We ran Boltzmann equation in r²SCAN+U on gurimite (barium orthovanadate) (temperature: 600) and found that its mean width of the phonons, as a share of their frequency, at 600 K by the Boltzmann equation in r2SCAN+U is 19.13 %.